Formula, Theory, Remark, Reaction enthalpy at 298 K [kJ/mol]
the gas-phase reaction Si(CH3)3(N(C(CH3)(NCH(CH3)2))(CH(CH3)2)) → Si(CH3)3(N(C(CH3)(NCHCH3))(CH(CH3)2)) + CH3, r2SCAN-D4//PBE0-D3(BJ), not checked against measurements, 268.9